DFT results

With HSE06, we obtain for Mg3YZn3 in P63/m a density of states within about 0.4 eV of the Fermi level of 0.306 states/eV per atom.